First-principles data

Within DFT (PBEsol), the point defect C$_{B}$ in Cr23C6-type Fe$_{23}$B$_6$ (Fm-3m) (1 of 6 replaced) is found to have a spin polarisation in the vicinity of the Fermi level of -5.05 % and a largest on-site spin moment of 2.492 Bohr magnetons.
A (001) slab of monoclinic Fe$_3$Co$_2$Ni$_7$ intermetallic (C2) (12.1 Å slab) was studied in BEEF-vdW (remark: doubtful), where its spin polarisation in the vicinity of the Fermi level equals -67.08 %.
tetragonal Pt$_4$NiAu intermetallic (P4/mmm) was studied in mBEEF (remark: doubtful), where its spin polarisation in the vicinity of the Fermi level equals -12.91 %.
Na2RuF6 (P-31m) was studied in DFT (r2SCAN), where its spin polarisation in the vicinity of the Fermi level equals -100 % and its largest on-site spin moment equals 1.330 Bohr magnetons.